DFT results

Calculations on ordered CuIn0.5Ga0.5Se2 [I-4, tetragonal] (biaxial ε∥ = -1%, (001) plane) with LDA yield an atomic volume of 22.5 Å3/atom.
With GGA-PBE, we obtain for trigonal Te [P3121] a theoretical VBM–CBM gap of 0.16 eV. When it is measured, the band gap is 0.33 eV (0 K).
With GGA-PBE, we obtain for Ni2Co2RuFe [Pm, monoclinic] an atomic volume of 11.6 Å3/atom.
Calculations on ordered PtGe0.4Si0.6 [P4/mmm, tetragonal] with r²SCAN yield a heat of formation of -0.13 eV/atom.
Calculations on NbLi2SbO6 [R3, rhombohedral] with HSE06@PBE yield a theoretical minimum direct energy gap of 4.751 eV.
Calculations on PtNi3GeSi3 [Pm] (+1% biaxial strain in the (001) plane) with PET-OMat-S (machine-learned potential) yield an atomic volume of 13.5 Å3/atom.
Calculations on ordered In0.25Ga0.5Al0.25Sb [Cm, monoclinic] with MACE-MPA-0 (machine-learned potential) yield a heat of formation of -0.15 eV/atom.
With SevenNet-0 (machine-learned potential), we obtain for InAl3O6 [Cm] (+1% biaxial strain in the (001) plane, other dimensions held) an E_strain of 2.373 meV atom⁻¹ and an average in-plane stress (tensile positive) of 3.437 GPa.